LaGaTe₂ [P2₁/m] | r2SCAN+rVV10 | volume per atom 29.4 Å3/atom
KSrLaWO₆ [P4₂/nnm] | HSE06 | volume per atom 15.1 Å3/atom